Computed values

## Ag8Cd16PtAl7O32 (Cm)
HSE06 results
calculated band gap: 1.1 eV

## Al$_{2}$Mg$_{3}$N$_{4}$ (C2/c, no. 15)
TASK results
calculated band gap: 4.6 eV

## GaInAuCuTe$_{4}$ (I$\bar{4}$, no. 82)
HSE06+D3 results
calculated band gap: 0.9 eV

## CrSi$_{31}$O$_{64}$ (C2, no. 5)
HSE06 results
calculated band gap: 4.2 eV

## Y$_{2}$P$_{4}$O$_{13}$ (C2/c, no. 15)
r²SCAN+rVV10 results
calculated band gap: 6.2 eV

## Mg$_{2}$C (Fm$\bar{3}$m, no. 225), start: r²SCAN
GW (G0W0 from r²SCAN) results
calculated band gap: 1.6 eV

## Ba24Sr7PrO32 (R3m)
r2SCAN results
remark: 4f levels left out
calculated band gap: 0.0 eV

## epsilon-Bi$_{2}$O$_{3}$
r²SCANh results
calculated band gap: 3.3 eV
measured: Bi2O3 (phase not stated): band gap = 2.8 eV (300 K, direct)

## Ba3Te2O9 (P63/mmc)
HSE06 results
calculated band gap: 4.5 eV

## CsNdO2 (P63/mmc)
r2SCAN results
remark: 4f levels left out
calculated band gap: 3.4 eV

## VNa$_{2}$O$_{3}$ (Pnma, no. 62)
HSE06 results
calculated band gap: 3.6 eV

## HfZnO$_{3}$ (R$\bar{3}$, no. 148)
HSE06 results
calculated band gap: 5.7 eV

## Nb$_{2}$Ba$_{3}$O$_{8}$ (R$\bar{3}$, no. 148)
DD-r²SCANH with spin-orbit coupling results
calculated band gap: 7.5 eV

## VMnNaO$_{4}$ (Pnma, no. 62)
HSE06 results
calculated band gap: 3.3 eV

## CdMg$_{3}$O$_{4}$ (Pmn2$_{1}$, no. 31)
HSE06 results
calculated band gap: 3.7 eV

## Ag8AlAs7Se16 (P-1)
r²SCANh results
calculated band gap: 0.9 eV